DFT results

1. Mo(NtBu)2(NMe2)2 adsorbed on α-cristobalite SiO2(101) with 4.9 single silanols per nm², not dissociated, surface concentration 0.61E14 cm-2: rev-vdW-DF2//r²SCAN+rVV10 (remark: the same calculation in r2SCAN+rVV10 missed its lab check) adsorption energy (negative if bound) -1.06 eV